* bond cleavage in gaseous LuOCl⁻ yielding LuO⁻ and a neutral Cl atom: ωB97M-V//ωB97X-D3(BJ) (remark: not checked against measurements) E_diss at 0 K 4.50 eV
* monoclinic P21/c HfO₂ with 6.25% Sc substitution on the cation sublattice and, on the O sublattice, 1.56% charge-compensating plus 3.12% uncompensated vacancies, fully relaxed, single Hf₃₀Sc₂O₆₁ SQS: r2SCAN+rVV10 (remark: not checked against measurements) direction-averaged clamped-strain static permittivity 17.4, mean high-frequency relative permittivity 4.94, lowest principal static dielectric constant at constant strain 14.6, intermediate principal low-frequency dielectric constant at constant strain, ionic plus electronic 17.9, greatest principal value of the static relative permittivity tensor at zero strain change 19.6
* Si-H scission by HF (aq., Si(SiH₃)₂(OH)-H cluster for Si), 3 additional explicit water molecules, 1 M etchant, associative mechanism: r2SCAN-D4/SMD//B3LYP-D4 (remark: this method missed its lab check; in ωB97M-V/SMD it lies below a neighboring minimum, so is no barrier from that side) G_rel of the 1st TS (Si–F formation with 2-fold H transfer, 25 °C, separated reactants as reference) 52.5 kJ mol⁻¹
* wurtzite CdS (P63mc), Co on Cd's site: r2SCAN+rVV10 with HSE06 band edges (remark: such peaks were too low in GaN; this method missed its lab check on levels) vertical emission energy for radiative electron capture by the +1 state 1.74 eV
* a-InGaZnO₄ (low density, 4.75 g/cc), Ga atom (neighbours O at 1.81, 1.81 and 1.85 Å; H at 1.65 Å; nearest metal In at 2.95 Å; 1.65 Å from the defect) at an O vacancy holding one H (charge -1; as H on metal; the missing O was bonded to 2 In and 1 Ga; nearest metals Ga at 1.9 Å, In at 2.0 Å, In at 3.1 Å, Zn at 3.1 Å and In at 3.8 Å): LAK ΔSCF on r2SCAN geometries (remark: not checked against measurements; a learned potential made the glass; it may ionize in a larger cell; metals trap two of the electrons, and in HSE06 such forms are almost never as stable as charge +1; without the cell's charged background, about 0.2 eV higher per unit of positive charge) Ga 2p core-level shift (CLS) from the mean Ga binding energy in the pristine film 0.19 eV
* wurtzite GaN (No. 186), Ge–H defect pair (Ge(Ga)–Hᵢ), Cs geometry, charge q = 0: PBEsol at r2SCAN's lattice length of the defect's H-Ge bond 1.675 Å
* amorphous phase of In-Ga-Zn-O with 4:1:1 cation stoichiometry, O atom (bonded to 2 In and 2 Ga; 3.29 Å from the defect) at interstitial H (charge -1; as H on metal; nearest metals In at 1.8 Å, In at 2.1 Å, Zn at 2.2 Å, Zn at 2.8 Å and Ga at 3.0 Å): r²SCAN (remark: such values missed their lab check; a learned potential made the glass; the structure isn't a minimum in HSE06; usually not the lowest form at this charge) ¹⁷O QCC (C_Q) -2.61 MHz, quadrupolar asymmetry parameter ηQ 0.18
* gas-phase reaction GeH3(OtBu) → GeH2 + tBuOH: ωB97M(2)//PBE0-D3(BJ) (remark: not checked against measurements) enthalpy of reaction at 298 K 171.9 kJ mol⁻¹
* α-quartz SiO2 (P3221), Sc on Si's site, charge +1, spin 1, about C1 symmetry, nucleus: O with 1 Si at 1.67 Å and 1 Sc at 2.18 Å, 2.9 Å from the atom with the most spin: HSE06 (remark: a lower, rearranged state exists) principal component of A(¹⁷O) with the smallest absolute value 38.8 MHz, ¹⁷O principal hyperfine coupling constant (middle by magnitude) 39.4 MHz, ¹⁷O HFC principal value Aii (greatest in magnitude) -152 MHz, core spin-polarisation contribution to A_iso(¹⁷O) 53.5 MHz
* bare Ru(0001) slab, reaction HfCp(NMe2)3 → C11H22HfN3* + H* (by C-H scission; HfCp(NMe2)3 = (cyclopentadienyl)tris(dimethylamido)hafnium) at a full inhibitor layer of benzenethiol (bound by PhSH → C6H5* + S* + ½ H2; 1.9 per nm²), cell footprint 1.57 nm², gas pressure set to 10 Pa: transition-state theory on r2SCAN+rVV10 (remark: not checked against measurements; a product has no bond to the surface, and might desorb; the inhibitors move aside, over an unknown barrier; with estimated vibrations) base-10 logarithm of the reverse rate coefficient in s⁻¹ at 250 °C 5.2
* reaction Ir(chd)* + O* → Ir* + cyclo[CH(O)CHCH2CH2CHCH]* on Ir(111), chd: 1,3-cyclohexadiene: optB88-vdW//rev-vdW-DF2 (remark: the same calculation in rev-vdW-DF2 missed its lab check; the saddle is only one stage's, and another may be higher; a much lower path may exist; DFT didn't follow the whole path) E_act vs. separately adsorbed reactants 2.18 eV
* diamond cubic Si, In–Fe defect pair (In(Si)–Feᵢ), charge +1, spin 2, about Cs symmetry, nucleus: Si with 4 Si at 2.34 to 2.40 Å and 1 Fe at 2.84 Å, 2.84 Å from the atom with the most spin, mean of 2 alike: HSE06 ∫(ρ↑ − ρ↓) dV over the atom's Voronoi cell -0.004 electrons, local s-channel spin population (PAW-sphere projection) 0.002 electrons, p-orbital spin population in the atom's PAW sphere -0.005 electrons, d-orbital spin population in the atom's PAW sphere 0.003 electrons
* Ni substituting for one W atom at a depth of 1.5 Å in W(100): rev-vdW-DF2 (remark: this method missed its lab check on pure metals) substitution energy relative to bulk W and ferromagnetic bulk Ni 0.74 eV, energy of the impurity at this site relative to the same kind of site 4.6 Å deep (negative means more stable here) -0.41 eV
* gas-phase dissociative electron attachment e⁻ + W(vinyl)Cl5 → WCl5⁻ + C2H3: r2SCAN-D4//ωB97X-D3(BJ) (remark: not checked against measurements) 0 K thermochemical threshold energy -1.65 eV
* reaction MoH2(cyclo[CCHCHCHCH])(Cp)* → MoH2(Cp)* + cyclo[CCHCHCHCH]* on Mo(110): harmonic transition-state theory on optB88-vdW//rev-vdW-DF2 (remark: the same calculation in rev-vdW-DF2 missed its lab check on barriers) log10 of the rate constant of the forward reaction in s⁻¹ at 200 °C 5.1, log10 of the rate constant of the forward reaction in s⁻¹ at 300 °C 6.5, log10 of the rate constant of the forward reaction in s⁻¹ at 400 °C 7.4, common logarithm of the rate constant of the back reaction in s⁻¹ per site, at 300 °C and unit coverages 6.9
* the gas-phase reaction Sb(NEt2)3 + NH3 → Sb(NH2)(NEt2)2 + HNEt2: CCSD(T)//PBE0-D3(BJ) (remark: not checked against measurements) enthalpy of reaction at 298 K 4.2 kJ mol⁻¹